Formula, Space group, Method, Result
Sn5As4S, "I4/mmm, no. 139", HSE06, calculated E_gap with SO coupling 0.00 eV
Sr2MnPt7P3, I-4m2, r2SCAN+SOC, magnetocrystalline anisotropy energy per unit volume -1.64 MJ/m³; magnetocrystalline anisotropy (MCA) -2.3 meV per magnetic atom; spin contribution to the magnetization 0.24 T
Nb3ZrC4, "R-3m, no. 166", r²SCAN, mean Bader effective charge QB of Zr 1.96 e; mean Bader effective charge QB of Nb 1.86 e; mean Bader effective charge QB of C -1.88 e
NbRb5O4F2, "Amm2, no. 38", HSE06, "calculated smallest direct band-gap energy Eg,dir 5.19 eV; calculated E_gap with SO coupling 5.18 eV"